Computed values

Mo₂TaN (C2/m)
functional: r2SCAN meta-GGA
mean distance from the Mo site to its 2 nearest neighbours: 2.133 Å